G0W0 from r²SCAN predicts that Ba4AlSi3 in Amm2 (start: r²SCAN) has a hot-electron lifetime at 2 eV (G0W0) of 3.9 fs, a G0W0 electron inelastic mean free path at 2 eV of 1.6 nm, an inelastic lifetime τ of 2 eV holes in the G0W0 approximation of 3.2 fs, a G0W0 hole inelastic mean free path at 2 eV of 0.7 nm and a G0W0 electron inelastic mean free path at 5 eV of 0.5 nm.